{"formula": "Sr2Pd3AuZn4", "sg": "P-4m2", "xc": "r²SCAN", "principal component of the electric field gradient at the strontium site [×10²¹ V/m²]": 0.19, "quadrupole asymmetry parameter for strontium": 0.81, "absolute value of eQV_zz/h at the strontium nucleus [MHz]": 1.39, "maximum strontium nuclear quadrupole resonance (NQR) frequency [MHz]": 0.218}
{"formula": "Cs3LiP2O7", "sg": "C2221", "xc": "r²SCAN", "principal component of the electric field gradient at the lithium site [×10²¹ V/m²]": -0.124, "quadrupole asymmetry parameter for lithium": 0.81, "absolute value of eQV_zz/h at the lithium nucleus [MHz]": 0.120, "maximum lithium nuclear quadrupole resonance (NQR) frequency [MHz]": 0.066, "principal component of the electric field gradient at the phosphorus site [×10²¹ V/m²]": 6.58, "quadrupole asymmetry parameter for phosphorus": 0.08}
{"formula": "rokühnite (FeCl2·2H2O)", "xc": "r²SCAN+U+rVV10", "effective mass of holes at 2° to the c-axis [m0]": 8.2, "mh at 2° to the (100) plane normal [m0]": 36}
{"formula": "Cr4VTe8", "sg": "P-3m1", "xc": "r²SCAN + spin-orbit coupling", "V orbital magnetic moment (spin quantization axis along c) [Bohr magnetons]": -0.026, "orbital moment of V for a-axis magnetisation [Bohr magnetons]": -0.022}
{"formula": "B2TeO5", "sg": "C2/c", "xc": "r²SCAN+rVV10", "B/G": 2.19, "longitudinal sound velocity [km/s]": 3.28, "sound velocity vT (shear mode) [km/s]": 1.75, "Debye velocity [km/s]": 1.95, "Debye temperature θD [K]": 247, "κ_min [W/(m·K)]": 0.68}
{"formula": "LaAuSn", "sg": "P63/mmc", "xc": "r²SCAN", "colour parameter L*": 73, "color coordinate a*": -1, "b* coordinate in CIELAB colour space": 2, "C* (CIELAB color)": 2}
{"formula": "La6Sb3P2Se", "sg": "C2/m", "xc": "r²SCAN+rVV10", "C46 [GPa]": -10.3}
{"formula": "Y4Ir3Ga16", "sg": "P4/mmm", "xc": "r²SCAN", "Bader partial charge averaged over Y sites [e]": 1.58, "Bader partial charge averaged over Ir sites [e]": -1.43, "Bader partial charge averaged over Ga sites [e]": -0.13}
{"formula": "BiInSe3", "sg": "Pnma", "xc": "r²SCAN+rVV10 shifted to the HSE06 gap", "static refractive index n(0)": 3.32, "ε∞": 11.0, "optical constant n at 589 nm": 4.24, "static electronic birefringence": 0.194, "optical birefringence at 589 nm": 0.214, "direct absorption edge (α = 1 μm⁻¹) [eV]": 1.98}
{"formula": "RhPtZn3Sn2", "sg": "P63/mmc", "xc": "r²SCAN", "density of states at the Fermi level [per eV per atom]": 0.33}
{"formula": "NaCrF6", "sg": "P-1", "xc": "HSE06", "maximum absolute site-projected moment within Cr spheres [Bohr magnetons]": 0.85}
{"formula": "HfZr2Co2", "sg": "P4/mbm", "xc": "r²SCAN", "ε2 at 3 eV excluding the intraband (Drude) term": 15, "ε2 at 5 eV excluding the intraband (Drude) term": 9.5}